## Sc4TiMnPt6 (#164), on the lattice of Sc4TiMnNi6
r2SCAN meta-GGA results
D(E) averaged from about 0.4 eV below to about 0.4 eV above E_F: 0.565 states/eV per atom
near-E_F spin polarization: -5.58 %
largest atomic spin magnetic moment: 3.301 μB

## Mo2As2P (Amm2)
HSE06 hybrid DFT results
D(E) averaged from about 0.4 eV below to about 0.4 eV above E_F: 0.211 states/eV per atom